Computed values

crystal & system & functional & result \\
\hline
gaseous ScCl2(SH) & name: dichloro(sulfanyl)scandium & ωB97X-D3(BJ) & Hirshfeld charge on Sc 0.66 e; Hirshfeld charge per Cl atom -0.24 e; Hirshfeld (stockholder) charge of the sulphanyl (SH) ligand -0.17 e \\
gaseous ScI2(OH)⁻ & doublet, anion of: hydroxodiiodoscandium & ωB97X-D3(BJ) & Hirshfeld charge on Sc 0.15 e; Hirshfeld charge per I atom -0.41 e; sum of Hirshfeld atomic charges over the OH ligand -0.33 e; Hirshfeld spin on Sc 0.94; Hirshfeld spin population per I atom 0.02; Hirshfeld Nα − Nβ for the hydroxo ligand 0.01 \\
gaseous ScCp⁻ & doublet, anion of: (cyclopentadienyl)scandium & ωB97X-D3(BJ) & Hirshfeld charge on Sc -0.51 e; sum of Hirshfeld atomic charges over the C5H5 ligand -0.49 e; Hirshfeld spin on Sc 0.88; Hirshfeld α − β electron population of the cyclopentadienyl ligand 0.12 \\
gaseous ScCl3(AsH3) & name: (arsine)trichloroscandium & ωB97X-D3(BJ) & Hirshfeld charge on Sc 0.46 e; Hirshfeld charge per Cl atom -0.26 e; Hirshfeld charge on the arsine ligand 0.32 e \\